crystal & system & functional & remark & result \\
\hline
anatase cell of 8 TiO$_{2}$ units with 1 Ga and 1 Ta occupying Ti positions & lowest-energy arrangement identified, zero stress, space group P-42m, ideal anatase setting with a ≤ b, monodomain, clamped (constant-strain) response at 0 K & r2SCAN+rVV10 with PBEsol's Born charges and ε∞ & this method missed its lab check & Tr(ε$_{static}$)/3 39.1; static dielectric constant along a 46.9; static relative permittivity along the b axis 46.9; static dielectric constant along c 23.3 \\
surface reaction cyclo[CH(SiH$_{3}$)CHCHCHCH]* → (C5H5)* + SiH$_{3}$* over the Si-terminated (10-12) plane of TaSi$_{2}$ & - & harmonic transition-state theory on rev-vdW-DF2 & this method missed its lab check on barriers; an adsorbed state has a lower form, perhaps behind a barrier & log10(k$_{1}$/s⁻¹), forward step, T = 200 °C 10.7; log10(k$_{1}$/s⁻¹), forward step, T = 300 °C 11.1; log10(k$_{1}$/s⁻¹), forward step, T = 400 °C 11.4 \\